{"compound": "Pt3Se4Te2", "system": "vanadium at the Pt position (next to 3 Se and 3 Te) in a sheet, 1 in 9", "method": "DFT-PBEsol", "remark": "doubtful", "ionization potential [eV]": 4.71}
{"compound": "ordered MoS0.6Se1.4", "space_group": "Cm, #8", "system": "atomically thin sheet, 2 layers", "method": "MS0", "remark": "doubtful", "ionization potential [eV]": 5.48}